Computed values

tetragonal K₄NaMn₆Sb₆ (I4/mmm, No. 139) | DFT-PBE | largest atomic moment: 3.86 μB | magnetisation: 0.00 T | size of the spin polarisation at Fermi level: 0.0 % | lead of parallel spins over the best other order: -298 meV per magnetic atom
monoclinic CoCrO₃(PO₄) (P2₁, No. 4) | r²SCAN+U | volume: 13.8 Å³/atom
rhombohedral Li₈TlPb (R3̄m, No. 166), no spin | DFT-r2SCAN | volume: 18.5 Å³/atom
orthorhombic LiV₂O₅ (Pmn2₁, No. 31) | r²SCAN+U | net magnetic moment: 0.00 μB/atom
Ba2BiTaO6 (R-3) | DFT-r2SCAN | formation energy: -2.77 eV/atom
tetragonal TaMnNi₂ (I4̄m2, No. 119), transition: Curie | PBE force theorem, mean field | mean-field Curie temperature by the force theorem: 755 K
tetragonal SrCoIn₄Sn (P4/mmm, No. 123), no spin | DFT-r2SCAN | density: 7.24 g/cm³ | cohesive energy: 2.97 eV/atom | states at Fermi level: 0.515 per eV per atom
orthorhombic Mn₃HF₅ (Pmn2₁, No. 31) | DFT-r2SCAN (remark: the magnetic order is undecided) | net magnetic moment: 0.00 μB/atom